DFT results

| Compound | System | Theory | Remark | Energy barrier for Si interstitial or interstitialcy migration along [-101] [eV] | Energy barrier for Si interstitial or interstitialcy migration along [1-21] [eV] |
|---|---|---|---|---|---|
| Si migration along the Ti-terminated Al(111)/TiN(111) coincidence interface | matched at 13:12 surface cells, rotated by 16.1°, TiN strained by -1.7% and -1.7% | RPBE | the same calculation in r2SCAN missed its lab check; an idealized interface; may depend on the cell's width | 0.59 | 0.59 |